DFT results

Within r2SCAN+rVV10, a free-standing (101) slab of tetragonal (P42/nmc) Hf<sub>0.5</sub>Zr<sub>0.5</sub>O<sub>2</sub> with 5 cation layers (6 H<sub>2</sub>O adsorbed on each side of the slab per 45 Å² cell, Hf and Zr on alternating planes, indexed to a 3.6 × 3.6 × 5.2 Å bulk cell) (remark: not checked against measurements; the bare film is only metastable; some molecules are loosely bound and turn easily; sensitive to the arrangement of H) is found to have an IP − IP_bare (each from the bulk valence band edge and averaged over both faces) of -1.91 eV.